With DFT (PBE), we obtain for ordered Hf0.5Zr0.5GeO4 [Pmmm] (lattice fixed to that of HfZrTi2O8) a mean nearest-neighbour (NN) spacing of 2.009 Å and a Ge-site bond length averaged over the 6 nearest neighbours of 2.013 Å.
Calculations on PdNiGe [P4/nmm] (-1.5% biaxial strain in the (001) plane) with DFT (PBEsol) yield an average DOS within approximately ±0.2 eV of the Fermi level of 0.169 states/eV per atom, a total energy per atom referenced to zero strain of 5.426 meV atom⁻¹ and a mean biaxial stress (tension positive) of -4.301 GPa.
Calculations on Mo2WNbSe8 [Pmm2] (+1.5% (010) biaxial strain) with GFN1-xTB (tight binding) yield an average DOS within approximately ±0.4 eV of the Fermi level of 0.321 states/eV per atom, a total energy per atom referenced to zero strain of 4.273 meV atom⁻¹ and a mean biaxial stress (tension positive) of 2.225 GPa.
Calculations on AlGa2N3 [P63mc] with DFT (PBE) yield an average volume per atom of 11 Å3/atom.